First-principles data

PET-OMAD-S (machine-learned potential) run on LaYO₃ (lanthanum yttriate) (space group P6̄m2) (remark: without LO-TO splitting) finished: highest zone-center phonon frequency = 594 cm-1
PBEsol run on CuIr (space group P4/mmm) finished: volume = 12.9 Å³/atom
PBE run on Nb2CSi (space group P-6m2) finished: calculated band gap = 0.00 eV
LDA run on Mo₂GeSi (space group Fm3̄m), in the unit cell of Ru₂GeSi finished: density of states within about 0.2 eV of the Fermi level = 1.004 states/eV per atom, mean Fermi velocity = 4.874 10⁵ m/s, largest spin moment on one atom = 0.000 μB
PET-OMAD-S (machine-learned potential) run on HfSiS (space group P4/nmm) (remark: without LO-TO splitting) finished: highest zone-center phonon frequency = 373 cm-1
PBE run on HfSnC₂ (space group P4̄m2) finished: hole mass (harmonic mean over directions) = 0.583 m_e
HSE06 run on chalcopyrite Ga₂PAs (space group I4̄2d) finished: calculated smallest direct gap = 2.132 eV; vs observed: GaP0.5As0.5 (alloy, F-43m): smallest direct gap 2.04 eV (polycrystal, 1e+17 carriers per cm³, 300 K, electroreflectance)
PBEsol run on zinc-blende CdTe (space group F-43m) finished: lattice constant a = 6.470 Å, density = 5.887 g/cm³, mean distance to the nearest neighbour = 2.801 Å; vs observed: a = 6.48 Å (zincblende, 300 K), density 5.86 g/cm³ (300 K)